{"compound": "La4Ag3Zn", "space_group": "P4/mmm", "system": "at 8 GPa", "method": "PBEsol", "remark": "without LO-TO splitting", "highest phonon wavenumber at q = 0 (without LO–TO splitting) [cm^-1]": 146}
{"compound": "Ta2ZnAl", "space_group": "Amm2", "system": "+1% biaxial strain in the (001) plane", "method": "PET-MAD-S 1.6 (machine-learned potential)", "remark": "without LO-TO splitting", "highest phonon wavenumber at q = 0 (without LO–TO splitting) [cm^-1]": 381}
{"compound": "ordered GaP0.25As0.25Sb0.5", "space_group": "Amm2", "method": "PET-OMAD-S (machine-learned potential)", "remark": "without LO-TO splitting", "highest phonon wavenumber at q = 0 (without LO–TO splitting) [cm^-1]": 314}
{"compound": "ordered Ba0.8Sr0.2O", "space_group": "I4/m", "method": "PBEsol", "remark": "without LO-TO splitting", "highest phonon wavenumber at q = 0 (without LO–TO splitting) [cm^-1]": 301}
{"compound": "Hf2TaSe4Te2", "space_group": "P3m1", "system": "+0.5% uniaxial strain along [1-100]", "method": "rVV10", "remark": "without LO-TO splitting", "highest phonon wavenumber at q = 0 (without LO–TO splitting) [cm^-1]": 217}
{"compound": "AgNi2Cu3", "space_group": "P6/mmm", "method": "HSE12s", "remark": "without LO-TO splitting", "highest phonon wavenumber at q = 0 (without LO–TO splitting) [cm^-1]": 335}
{"compound": "ordered W0.8Mo0.2", "space_group": "Fmmm", "system": "+0.8% uniaxial strain along [010]", "method": "PET-OMAD-S (machine-learned potential)", "remark": "without LO-TO splitting", "highest phonon wavenumber at q = 0 (without LO–TO splitting) [cm^-1]": 230}
{"compound": "SeTe2", "space_group": "P1", "system": "+0.5% biaxial strain in the (001) plane", "method": "HSE06+D3", "remark": "without LO-TO splitting", "highest phonon wavenumber at q = 0 (without LO–TO splitting) [cm^-1]": 198}
{"compound": "CoNi", "space_group": "R-3m", "method": "r2SCAN", "remark": "without LO-TO splitting", "highest phonon wavenumber at q = 0 (without LO–TO splitting) [cm^-1]": 291}
{"compound": "ZrRhPdAu", "space_group": "Pmmm", "system": "-0.8% uniaxial strain along [010]", "method": "r2SCAN", "remark": "without LO-TO splitting", "highest phonon wavenumber at q = 0 (without LO–TO splitting) [cm^-1]": 194}
{"compound": "rhombohedral silver fulminate (AgNCO)", "system": "at 8 GPa", "method": "PBEsol", "remark": "without LO-TO splitting", "highest phonon wavenumber at q = 0 (without LO–TO splitting) [cm^-1]": 2193}
{"compound": "ScAl2CNO", "space_group": "R-3m", "system": "+3% uniaxial strain along [11-20], other dimensions held", "method": "r2SCAN", "remark": "without LO-TO splitting", "highest phonon wavenumber at q = 0 (without LO–TO splitting) [cm^-1]": 759}